DFT results

formula	symmetry	case	theory	result
orthorhombic germanium monosulfide	Pnma	atomically thin sheet, 1-layer slab	rVV10	mean distance to the nearest neighbour 2.445 Å; height between the outermost atoms 2.583 Å; lattice constant a 3.735 Å; lattice constant b 4.389 Å
rhombohedral Sn2SiC (11-20)	R3m	3.8 Å thick layer	LDA	mean distance to the nearest neighbour 2.042 Å; distance between the film's outermost nuclei 3.188 Å; shortest distance between two atoms 1.767 Å